DFT results

Formula; System; Theory; Remark; Quadrupole interaction constant C_Q of the ⁷¹Ga nucleus [MHz]
a-InGaZnO4 model prepared by cooling at 270 K/ps; Ga atom (bonded to 4 O at 1.84 to 1.87 Å) (the higher in coupling of 2 such), non-defective cell, melt-quench realization 2; LAK on r2SCAN geometries; "such values missed their lab check; a learned potential made the glass"; 8.3